Simulation summary

| formula | symmetry | case | functional | result |
|---|---|---|---|---|
| MoTi4C5 | I4/m, no. 87 | - | DFT-r2SCAN | shear modulus 212 GPa; E 509 GPa |
| NbGe2 | P6222, no. 180 | (11-21)-oriented surface | RPBE | E_ad of H using RPBE 0.00 eV; E_ad of N using RPBE -0.38 eV; ΔE_H* − ΔE_N* (RPBE) 0.37 eV |
| ordered Hf0.5Zr0.5O2 | P-4m2, no. 115 | Li_{i} center | the study of a defect (r²SCAN, against HSE06's band edges) | defect formation energy E_f (E_F at midgap, most favorable chemical potentials) -0.22 eV; midgap interstitial formation energy E_form relative to the elemental phase -0.83 eV |
| AlGa2Ti4Ge5 | I-4m2, no. 119 | Ga_{i} center | DFT-r2SCAN | net cell magnetic moment change ΔM for one added Ga atom 0.00 μ_B |